{"formula": "HfCuKTe₃", "sg": "Cmcm", "xc": "r2SCAN+rVV10", "magnetization M [μB per atom]": 0.00}
{"formula": "tetragonal silver gallium disulfide", "xc": "a fit to the RPA's screening (on r2SCAN's bands)", "inverse screening length [Å⁻¹]": 1.27}
{"formula": "(10-11) NiSi₆₄ surface", "sg": "R-3m", "case": "NM calculation", "xc": "r2SCAN", "ionization energy [eV]": 5.02}
{"formula": "VUCsO₆", "sg": "P2₁/c", "xc": "HSE06", "calculated band gap E_g [eV]": 3.90}
{"formula": "Zn₇Cd₂₄CuO₃₂", "sg": "Cm", "xc": "r2SCAN", "ΔH_f [eV/atom]": -1.25}
{"formula": "MoSc₃N₄", "sg": "P2/c", "xc": "r2SCANh", "ΔH_f [eV/atom]": -1.80}
{"formula": "Ca3Nb2O8", "sg": "R-3m", "xc": "r2SCAN", "ΔH_f [eV/atom]": -3.15}
{"formula": "Ti₅Si₂Sb", "sg": "I4/mcm", "case": "F interstitial", "xc": "r2SCAN", "binding energy of an extra fluorine atom to the host lattice [eV]": 4.45, "ΔV_rel(F_i) [Å³]": 5.1, "change in the cell's net magnetic moment due to a single fluorine interstitial [Bohr magnetons]": 0.00}
{"formula": "ZnNa₂GeO₄", "sg": "Pc", "xc": "HSE06", "calculated direct band gap [eV]": 4.62, "calculated E_g^SOC [eV]": 4.56}
{"formula": "Ta₃YN₆", "sg": "Ia-3", "xc": "r2SCAN", "bulk modulus K [GPa]": 212}
{"formula": "Y5Ir19P12", "sg": "P-62m", "xc": "r2SCAN", "ΔH_f [eV/atom]": -0.89}
{"formula": "Sc₃AuO₆", "sg": "P-1", "xc": "r2SCAN+rVV10", "elastic shear modulus [GPa]": 83, "tensile modulus [GPa]": 217}
{"formula": "(114) Al₄ZnNi surface", "sg": "I4₁/amd", "case": "NM calculation", "xc": "r2SCAN", "specific surface energy [J/m²]": 1.41}
{"formula": "Sc₆Sb₅Te", "sg": "C2/m", "xc": "r2SCAN", "bulk modulus K [GPa]": 70}
{"formula": "ZrPt", "sg": "Pm-3m", "xc": "r2SCAN", "density [g cm⁻³]": 12.74, "cohesive energy of the solid [eV/atom]": 6.66, "electronic DOS g(E_F) [per eV per atom]": 0.945}
{"formula": "Al₃ScN₄", "sg": "Amm2", "case": "Zn substituting for Al", "xc": "r2SCAN, against HSE06's band edges", "defect acceptor level above the valence band edge [eV]": 1.23, "depth ΔE of the deepest defect level from the closer of E_c and E_v [eV]": 1.23}
{"formula": "L12 AuAg₃", "sg": "Pm-3m", "xc": "r2SCAN+rVV10", "elongation of the equilibrium crystal shape": 1, "flatness of the equilibrium crystal shape": 1, "largest {hkl} Wulff area fraction [%]": 48, "⟨γ⟩_Wulff [J/m²]": 1.284, "energy of formation of a 5 nm nanocrystal [eV/atom]": 0.113, "equilibrium crystal shape (ECS) sphericity Ψ": 0.95}
{"formula": "(001) Rh₃YAs surface", "sg": "I4mm", "case": "sites: 1", "xc": "RPA, on RPBE's structures", "RPA adsorption energy of H [eV]": -0.79}
{"formula": "Cr2GaC MAX phase", "sg": "P63/mmc", "case": "neutral Ga vacancy", "xc": "LDA", "total magnetic moment change ΔM upon vacancy formation [Bohr magnetons]": 0.00}
{"formula": "HfMgSc₂", "sg": "P4/mmm", "xc": "r2SCAN+rVV10", "elastic shear modulus [GPa]": 38, "tensile modulus [GPa]": 95}
{"formula": "BeHg₃Se₄", "sg": "I-42m", "xc": "r2SCAN+rVV10", "volume [A^3/atom]": 25.3}
{"formula": "(101) In₂AgI₃ surface", "sg": "Pnma", "xc": "r2SCAN", "remark": "perhaps lowered by a distortion", "specific surface energy [J/m²]": 0.10}
{"formula": "K3CuS2", "sg": "R-3c", "xc": "HSE06", "magnetization M [μB per atom]": 0.00}
{"formula": "GaZnAgS₃", "sg": "I-42d", "xc": "DD-RSH-CAM with spin-orbit coupling", "calculated DD-RSH-CAM E_g(min. direct) − E_g(fundamental) [eV]": 0.00}
{"formula": "Fe2Al3Si", "sg": "P4mm", "xc": "r2SCAN", "remark": "the magnetic order is undecided", "largest atomic magnetic moment [Bohr magnetons]": 1.00, "saturation magnetization [T]": 0.16, "spin polarization ratio at the Fermi energy (absolute value) [%]": 100, "energy of the lowest non-ferromagnetic order relative to the ferromagnetic state [meV per magnetic atom]": 0.0}
{"formula": "SnInSe", "sg": "R-3m", "xc": "r2SCAN+rVV10", "bulk modulus K [GPa]": 33}
{"formula": "Hg₂I₃Br", "sg": "Cm", "xc": "r2SCAN+rVV10", "magnetization M [μB per atom]": 0.00}
{"formula": "RhGa₃Hg₈Cu₄S₁₆", "sg": "I-4", "xc": "HSE06", "calculated band gap E_g [eV]": 0.00}
{"formula": "Pt2Mo-type Ni₂Mo", "xc": "r2SCAN+rVV10", "bulk modulus K [GPa]": 264}
{"formula": "CuNi₁₂Mn₃", "sg": "P4/mmm", "xc": "r2SCAN", "density [g cm⁻³]": 8.77, "energy relative to competing phases [meV atom⁻¹]": 17, "cohesive energy of the solid [eV/atom]": 4.46, "electronic DOS g(E_F) [per eV per atom]": 0.62}
{"formula": "VBaKO₄", "sg": "Pnma", "xc": "DD-r2SCANH with spin-orbit coupling", "calculated band gap E_g [eV]": 7.27}
{"formula": "BiBa₃O", "sg": "Pm-3m", "xc": "r2SCAN+rVV10", "elastic shear modulus [GPa]": 24, "tensile modulus [GPa]": 62}